Formula; Space group; System; Functional; Remark; Result
amorphous InGaZn4O7 with an amorphous Al2O3 overlayer; -; "O atom (bonded to 2 Al at 1.68 to 1.69 Å with an angle of 131°; 3.0 Å into the amorphous Al2O3 from the interface) in a stack"; HSE06 ΔSCF; "atoms' shifts narrowly missed their lab check; one small model of the interface"; O 1s core-level shift with respect to the mean binding energy in the a-Al2O3 interior -1.33 eV
gaseous ZrCl; -; name: zirconium monochloride; binary-encounter-Bethe (BEB) theory on G0W0 levels//ωB97X-D3(BJ); "not checked against measurements; a ground state's spin is unsure"; "total electron-impact ionization cross section at 8 eV 0.602 Å²; total electron-impact ionization cross section at 10 eV 1.69 Å²; total electron-impact ionization cross section at 12 eV 2.74 Å²; total electron-impact ionization cross section at 15 eV 4.72 Å²; total electron-impact ionization cross section at 20 eV 7.05 Å²; total electron-impact ionization cross section at 30 eV 9.40 Å²"
acid hydrolysis of the Si–O bond in the SiO2 cluster model Si(OH)3-OSiH3 by aqueous H3O⁺; -; 6 further explicit waters, etchant at 1 mol/L, associative path; ωB97M-V/C-PCM//B3LYP-D4; "this method missed its lab check; probably too high, as the hydronium must stay beside the bond"; "Gibbs energy of activation at 25 °C taken as the largest increase from the reactants or any preceding minimum 75.9 kJ/mol; base-10 logarithm of the per-bond Eyring rate in s⁻¹ at 25 °C and an etchant concentration of 1 mol L⁻¹ -0.5"
gas-phase dissociation PdF(acac)⁻ → Pd(acac) + F⁻; -; acac: acetylacetonato; ωB97M-V//ωB97X-D3(BJ); not checked against measurements; 0 K dissociation energy 2.40 eV
rutile SnO2; -; nearest-neighbor N(O)–Al(Sn) pair, charge -1, spin 1/2, about C2v symmetry, nucleus: Sn with 6 O at 2.04 to 2.07 Å, 4.78 Å from the atom with the most spin; r²SCAN on HSE06 geometries; the isotropic part lacks core polarization; "isotropic component of the tin-119 hyperfine tensor 42.3 MHz; anisotropic part (A∥ − a)/2 of the ¹¹⁹Sn hyperfine interaction 0.86 MHz"
non-crystalline In–Ga–Zn oxide with [In]:[Ga]:[Zn] = 1:3:6; -; "Ga atom (neighbours O at 1.83, 1.84 and 1.90 Å; H at 1.61 Å; nearest metal Zn at 2.99 Å; 1.61 Å from the defect) at an O vacancy holding one H (charge +1; as H on metal; the missing O was bonded to 2 Ga and 2 Zn; nearest metals Zn at 1.8 Å, Ga at 1.9 Å, Ga at 2.4 Å, Zn at 2.4 Å and Ga at 3.5 Å)"; HSE06 on r²SCAN geometries; "such values missed their lab check; a learned potential made the glass"; "C_Q(⁷¹Ga) 15.0 MHz; η (EFG) 0.05"
amorphous In-Zn oxide (In:Zn = 5:1); -; O atom (bonded to 4 In at 2.05 to 2.47 Å) (the lower in coupling of 2 such), defect-free, quenched sample 7; HSE06 on r²SCAN geometries; "such values missed their lab check; a learned potential made the glass"; ¹⁷O quadrupolar coupling constant C_Q -3.51 MHz
non-crystalline In–Ga–Zn oxide with [In]:[Ga]:[Zn] = 1:4:1; -; "O atom (neighbours Ga at 1.85 Å (which has 4 O), Ga at 1.90 Å (5 O), In at 2.12 Å (6 O); 3.77 Å from the defect) at an O vacancy (charge +2; the missing O was bonded to 2 Ga and 1 Zn; nearest metals Zn at 2.0 Å, Ga at 2.4 Å, Ga at 3.0 Å, Zn at 3.5 Å and In at 3.6 Å)"; LAK ΔSCF on r²SCAN geometries; "not checked against measurements; a learned potential made the glass; without the cell's charged background, about 0.2 eV higher per unit of positive charge"; O 1s core-level binding energy shift relative to the O average in the defect-free film -0.48 eV
cyclo[CCCCHCH] adsorbed on Ru(10-15) precovered with 8.9 O per nm²; -; 1.35 nm² cell; RPBE//rev-vdW-DF2; "the same calculation in rev-vdW-DF2 missed its lab check on clean surfaces; the layer rearranges into a higher form than its reference, and a lower one may exist; the search may have missed a lower arrangement of the layer"; "ΔE_form (ref. CH4(g) and H2(g)) 8.72 eV; change in adsorption energy relative to the clean surface (positive = weaker binding) 1.55 eV"
rock salt Al0.67Sc0.33N with Zn on 2.08% of the cation sites and Si on 2.08% of the cation sites; -; stress-free, one quasi-random Al30Sc16SiZnN48 cell; DFT (LDA); the same calculation in r2SCAN+rVV10 missed its lab check; relative energy (wurtzite phase = 0) 25.9 meV per formula unit
ZnInGaO4; R3m; Gd(Ga) center, ordered model, neutral, 1e20 defects/cm³; PBEsol (partly with r²SCAN force constants) + T-matrix and Boltzmann transport; "the same calculation in r2SCAN missed its lab check; the real, disordered material conducts heat much less well"; "lattice thermal conductivity perpendicular to the c axis at 300 K 20.3 W m-1 K-1; lattice thermal conductivity along the c axis at 300 K 14.4 W m-1 K-1"
amorphous In-Ga-Zn oxide (In:Ga:Zn = 10:1:1); -; "O atom (bonded to 3 In and 1 Ga; 3.84 Å from the defect) at an O vacancy (charge 0; the missing O was bonded to 2 Ga and 1 Zn; nearest metals Ga at 1.5 Å, Ga at 1.7 Å, Zn at 2.1 Å, Ga at 3.2 Å and In at 3.5 Å)"; DFT (r2SCAN); "not checked against measurements; a learned potential made the glass; it may ionize in a larger cell; with the core hole its sign may differ"; "initial-state contribution to the O 1s binding energy shift from the average over O atoms in the defect-free film 0.09 eV; initial-state oxygen 1s core-electron binding energy minus that of the same atom without the defect -0.04 eV"